An O atom (bonded to 1 In and 2 Ga; 2.50 Å from the defect) at interstitial H (charge -1; as H on metal; nearest metals Ga at 1.5 Å, Ga at 2.7 Å, In at 2.8 Å, Ga at 3.0 Å and Ga at 3.0 Å) in amorphous In-Ga-Zn oxide (In:Ga:Zn = 1:2:1) was studied in r2SCAN meta-GGA (remark: not checked against measurements; a learned potential made the glass; usually not the lowest form at this charge; includes a lasting rearrangement of the glass; without the cell's charged background, about 0.2 eV higher per unit of positive charge; with the core hole its sign may differ), where its initial-state O 1s binding-energy shift (relative to its element's mean in the defect-free film) equals -0.18 eV and its initial-state O 1s binding-energy shift (relative to the same atom without the defect) equals -0.01 eV.

Within r2SCAN meta-GGA, an O atom (bonded to 2 In and 1 Ga; 2.89 Å from the defect) at interstitial H (charge -1; as H on metal; nearest metals In at 1.7 Å, In at 2.0 Å, Ga at 3.2 Å, Ga at 3.5 Å and In at 3.5 Å) in amorphous In-Ga oxide (In:Ga = 1:1) (remark: not checked against measurements; a learned potential made the glass; usually not the lowest form at this charge; includes a lasting rearrangement of the glass; without the cell's charged background, about 0.2 eV higher per unit of positive charge; with the core hole its sign may differ) is found to have an initial-state O 1s binding-energy shift (relative to its element's mean in the defect-free film) of -0.32 eV and an initial-state O 1s binding-energy shift (relative to the same atom without the defect) of 0.10 eV.

An O atom (bonded to 1 In, 1 Ga and 2 Zn; 2.57 Å from the defect) at interstitial H (charge +1; as a hydroxyl; nearest metals In at 2.3 Å, Zn at 2.4 Å, Zn at 2.4 Å, Ga at 2.7 Å and In at 2.8 Å) in amorphous InGaZnO4 quenched at 3 K/ps was studied in r2SCAN meta-GGA (remark: not checked against measurements; a learned potential made the glass; includes a lasting rearrangement of the glass; without the cell's charged background, about 0.2 eV higher per unit of positive charge; with the core hole its sign may differ), where its initial-state O 1s binding-energy shift (relative to its element's mean in the defect-free film) equals 0.20 eV and its initial-state O 1s binding-energy shift (relative to the same atom without the defect) equals -0.05 eV.

An O atom (bonded to 3 In and 1 Zn; 3.63 Å from the defect) at an O vacancy (charge 0; the missing O was bonded to 1 In, 1 Ga and 1 Zn; nearest metals Ga at 1.4 Å, In at 1.8 Å, Zn at 2.0 Å, In at 3.6 Å and In at 3.8 Å) in a-In–Ga–Zn–O with cation ratio In:Ga:Zn = 2:1:1 was studied in r2SCAN meta-GGA (remark: not checked against measurements; a learned potential made the glass; with the core hole its sign may differ), where its initial-state O 1s binding-energy shift (relative to its element's mean in the defect-free film) equals 0.55 eV and its initial-state O 1s binding-energy shift (relative to the same atom without the defect) equals 0.04 eV.

Within r2SCAN meta-GGA, an O atom (bonded to 2 In and 2 Ga; 3.76 Å from the defect) at an O vacancy holding one H (charge -1; as H on metal; the missing O was bonded to 1 In and 2 Ga; nearest metals Ga at 1.6 Å, Ga at 2.2 Å, In at 2.5 Å, Ga at 2.7 Å and Ga at 3.5 Å) in a-In–Ga–Zn–O with cation ratio In:Ga:Zn = 2:3:1 (remark: not checked against measurements; a learned potential made the glass; it may ionize in a larger cell; metals trap two of the electrons, and in HSE06 such forms are almost never as stable as charge +1; without the cell's charged background, about 0.2 eV higher per unit of positive charge; with the core hole its sign may differ) is found to have an initial-state O 1s binding-energy shift (relative to its element's mean in the defect-free film) of 0.22 eV and an initial-state O 1s binding-energy shift (relative to the same atom without the defect) of -0.20 eV.

Within r2SCAN meta-GGA, an O atom (bonded to 4 In; 2.75 Å from the defect) at an O vacancy (charge 0; the missing O was bonded to 4 In; nearest metals In at 1.8 Å, In at 2.2 Å, In at 2.9 Å, In at 3.0 Å and In at 3.1 Å) in In2O3 (amorphous) (remark: not checked against measurements; a learned potential made the glass; it may ionize in a larger cell; includes a lasting rearrangement of the glass; with the core hole its sign may differ) is found to have an initial-state O 1s binding-energy shift (relative to its element's mean in the defect-free film) of 0.71 eV and an initial-state O 1s binding-energy shift (relative to the same atom without the defect) of 0.24 eV.

Within PBEsol on r²SCAN geometries, the model's only O atom bonded to two Hf in the monoclinic HfO2(001) in a stack of (001)-oriented monoclinic HfO2 between (001)-oriented TaN electrodes (remark: atoms' shifts narrowly missed their lab check; one small model of the interface; the stack has a lower, rebuilt form; the shift's zero is unsure by a few tenths of an eV) is found to have an initial-state O 1s binding-energy shift (relative to the mean line 3 to 5.5 Å from the metal in the monoclinic HfO2(001)) of -0.76 eV.

Within r2SCAN meta-GGA, an O atom (neighbours In at 2.08 Å (which has 5 O), In at 2.10 Å (5 O), In at 2.13 Å (6 O); 2.52 Å from the defect) at an O vacancy holding one H (charge +1; as H on metal; the missing O was bonded to 3 In and 1 Zn; nearest metals In at 2.0 Å, In at 2.2 Å, Zn at 2.3 Å, In at 2.4 Å and Zn at 3.2 Å) in a-In–Ga–Zn–O with cation ratio In:Ga:Zn = 4:1:1 (remark: not checked against measurements; a learned potential made the glass; without the cell's charged background, about 0.2 eV higher per unit of positive charge; with the core hole its sign may differ) is found to have an initial-state O 1s binding-energy shift (relative to its element's mean in the defect-free film) of 0.46 eV and an initial-state O 1s binding-energy shift (relative to the same atom without the defect) of 0.35 eV.